Calculated properties

PBEsol gives Fr$_2$AsOF$_5$ in I4mm, No. 107 a computed minimum direct energy gap of 3.315 eV.

HSE06 gives a (11-20) slab of ordered Ga$_{0.8}$Al$_{0.2}$P$_{0.6}$As$_{0.4}$ in R3m, No. 160 (3.9 Å slab) a computed minimum direct energy gap of 2.732 eV.

HSE06 predicts that a (11-20) slab of ordered MgSe$_{0.5}$Te$_{0.5}$ in R3m, No. 160 (6.6 Å slab) has a computed minimum direct energy gap of 3.250 eV.

HSE06+D3(BJ) predicts that In7GaSe5S3 in Pm has a computed minimum direct energy gap of 1.389 eV and an orientationally averaged effective hole mass (harmonic average) of 0.308 mₑ.

PBEsol gives a (100) slab of Na$_2$HgSnSe$_4$ in I-4, No. 82 (13.5 Å slab) a computed minimum direct energy gap of 1.367 eV.

HSE06+D3 gives a nanosheet of MgBi$_2$F$_{12}$ in P-1, No. 2 (N = 2 layers) a computed minimum direct energy gap of 4.841 eV.

r2SCAN predicts that the (10-10) I3K2Rb surface in P-3m1 (13.1 Å thin film) has a computed minimum direct energy gap of 3.246 eV.

PBEsol predicts that a (10-10) slab of AlTiSiN in P6$_3$mc, No. 186 (4.9 Å slab) (remark: doubtful: a label or description may not fit the structure that was computed) has a computed minimum direct energy gap of 0.211 eV.